intermetallic HfPdCuIn (space group F-43m, No. 216)
functional: HISS
density of states within about 0.4 eV of the Fermi energy: 0.272 states/eV per atom

intermetallic Mn2FeAl (space group Fm-3m, No. 225)
functional: DFT (PBEsol)
remark: not the ground state
density of states within about 0.4 eV of the Fermi energy: 1.124 states/eV per atom
spin polarization P close to the Fermi level: 27.41 %
largest single-site spin moment (m_max): 2.446 μB